Computed values

When a (110)-oriented surface of tetragonal Zn2Pd3Nb in P4/mmm (thickness t = 4.0 Å) is calculated with HSEsol, the work function φ is 4.45 eV.
We ran MS2 on a (100)-oriented surface of tetragonal SnMg2SiAs4 in I-4 (thickness t = 15.0 Å) and found that its valence band maximum below the vacuum level is 4.95 eV.
We ran HSE on the (001) surface of Zn2SiF8 in C2/m (8.5 Å film) and found that its electron affinity χ is 3.02 eV.
When a Sb dopant on a Se site (site 2 of 4) in trigonal MoWSSe2Te in P3m1 (1/12 substitution) is calculated with r2SCAN+D3(BJ)-ATM (remark: doubtful), the net μ_spin per cell is 0.146 Bohr magnetons and the maximum local spin moment is 0.021 Bohr magnetons.
We ran r²SCAN on orthorhombic GaNb4Te6Se2 in Imm2 and found that its a is 7.834 Å, its b is 7.976 Å and its unit-cell parameter c is 11.04 Å.
When monoclinic AlNi4V in C2/m is calculated with GGA-PBEsol (remark: doubtful: it relaxed to a cell whose proportions differ from the given one's by over 8%), the N(E) within ~0.4 eV of E_F is 0.849 states/eV per atom, the G_VRH is 85.10 GPa, the Young's modulus E in the Hill approximation is 225.1 GPa, the ν (Hill average) is 0.322, the longitudinal sound speed in the polycrystalline material is 6.458 km s⁻¹ and the speed of sound (shear waves, polycrystal) is 3.307 km s⁻¹.
We ran HSE on tetragonal Sn2Co4Fe3Mn5Si2 in I-42m (remark: doubtful: the cell isn't fully relaxed) and found that its magnetization M is 2.28 Bohr magnetons per atom.
When rhombohedral BiScTe3 in R3m is calculated with SOGGA (remark: doubtful), the average high-frequency dielectric constant is 17.98 and the n_avg (long-wavelength limit, mean over directions) is 4.240.
When a (001)-oriented surface of orthorhombic In2IrLa in Cmcm (thickness t = 12.2 Å) is calculated with r²SCAN, the mean nearest-neighbour (NN) spacing is 2.809 Å, the film thickness measured between the outermost atomic centers is 11.18 Å and the shortest interatomic distance d_min is 2.749 Å.
When monoclinic CuSnBaSe3 in P21/m is calculated with r²SCAN, the E_form is -0.99 eV atom⁻¹.
When the (100) surface of CaCu2Al2 in I4/mmm (8.3 Å film) is calculated with HISS, the computed band gap is 0.00 eV.
We ran MACE-MPA-0 (machine-learned potential) on Nb3Ni2 in I4/mmm and found that its C44 is 69.63 GPa and its ν (Hill average) is 0.331.
We ran r²SCAN on cubic AlCo3 in Fm-3m and found that its N(E) within ~0.2 eV of E_F is 0.739 states/eV per atom, its mean Fermi speed is 3.570 10⁵ m/s, its spin polarisation in the vicinity of the Fermi level is -59.48 % and its maximum local spin moment is 2.092 Bohr magnetons.
We ran r²SCAN on tetragonal Rh2YCa in P4/mmm and found that its N(E) within ~0.2 eV of E_F is 0.353 states/eV per atom and its mean Fermi speed is 8.081 10⁵ m/s.
We ran HSE12 on a neutral vacancy on the Ca sublattice (site 2 of 2) in monoclinic ordered Sr0.2Ca0.8S in C2/m (supercell size: 30 atoms) and found that its computed widest gap in the density of states around E_F is 3.312 eV and its maximum local spin moment is 0.206 Bohr magnetons.
When a (001) film of NiHfAs2 (about 13 Å thick (on the ordered crystal's own axes)) is calculated with LDA, the N(E) within ~0.2 eV of E_F is 0.589 states/eV per atom.
We ran LDA on a Pb dopant on a Hf site in tetragonal Ni2HfSi2 in I4/mmm (1/5 substitution) (remark: doubtful: it includes the strain energy of another functional's geometry) and found that its substitution energy is 4.42 eV.
When a P dopant on a Ge site (next to 2 Ge and 2 Si) in orthorhombic Sn2SiGe3 in Pmm2 (1/12 substitution) is calculated with r²SCAN, the a is 4.195 Å, the b is 12.71 Å, the unit-cell parameter c is 5.856 Å, the ⟨d⟩ from the doped site to its 4 NNs is 2.435 Å and the per-atom volume change ΔV/V_0 is -0.305 %.
We ran r²SCAN on a Li dopant on a Si site in A15 Mo3Si in Pm-3n (1/8 substitution) and found that its a is 4.883 Å, its ⟨d⟩ from the doped site to its 12 NNs is 2.731 Å and its per-atom volume change ΔV/V_0 is -0.111 %.
We ran r²SCAN on tetragonal TlCsSe2 in I4/mcm and found that its B_0 is 19 GPa.
When a two-dimensional (2D) nanosheet of 2H-VSe2 (1-layer) is calculated with rVV10, the maximum local spin moment is 0.998 Bohr magnetons, the magnetocrystalline anisotropy energy (positive for an easy axis) is -0.173 meV per atom, the MCA energy per film area (positive: easy axis, negative: easy plane) is -0.841 mJ/m² and the orbital moment of the most magnetic element is -0.006 Bohr magnetons.
When tetragonal Co5Ti3B2 in P4/mbm is calculated with optPBE-vdW, the N(E) within ~0.4 eV of E_F is 0.710 states/eV per atom.
We ran PBEsol+DMFT on rhombohedral RhTeBr in R3m and found that its largest persistent d-electron local moment in the paramagnet is 0.000 Bohr magnetons and its max. instantaneous d moment is 1.152 Bohr magnetons.
We ran MACE-MPA-0 (machine-learned potential) on rhombohedral Co3Fe3Mn in R3m and found that its G_VRH is 54.03 GPa, its Young's modulus E in the Hill approximation is 141.9 GPa, its C11 is 253.1 GPa, its C12 is 81.56 GPa, its C13 is 43.72 GPa and its C33 is 295.6 GPa.
When a (100)-oriented surface of monoclinic LiAs in P21/c (thickness t = 10.2 Å) is calculated with HSE, the computed band gap is 1.38 eV.
We ran LDA on a (100)-oriented surface of tetragonal Pd3Ti in I4/mmm (thickness t = 5.8 Å) and found that its work function φ is 4.62 eV.
When orthorhombic Ir5Ta in Cmmm is calculated with PET-OMat-S (machine-learned potential), the volume is 15.0 Å3/atom.
We ran HSE on the (10-10) surface of InBiSe2 in R-3m (6.1 Å film) and found that its computed band gap is 1.06 eV.
We ran HSE on a neutral Ta-on-Ru antisite defect (next to 4 Nb, 6 Ru and 4 Ta) in monoclinic ordered Ta0.4Nb0.6Ru in P2/m (supercell size: 30 atoms) and found that its N(E) within ~0.4 eV of E_F is 0.540 states/eV per atom.
We ran MACE-MPA-0 (machine-learned potential) on a (11-20)-oriented surface of trigonal Cu2CeLiP2 in P-3m1 (thickness t = 5.9 Å) and found that its E_surf is 1.09 J/m².
When the (10-10) surface of In2Au2Sn in P-3m1 (11.9 Å film) is calculated with HSE, the computed band gap is 0.00 eV.
We ran r²SCAN on a Br dopant on a Te site (next to 3 Cd and 1 Mg) in trigonal Cd3Mg3S4Te2 in P3m1 (1/8 substitution) and found that its a is 4.242 Å, its unit-cell parameter c is 20.98 Å, its ⟨d⟩ from the doped site to its 4 NNs is 2.858 Å and its per-atom volume change ΔV/V_0 is -0.027 %.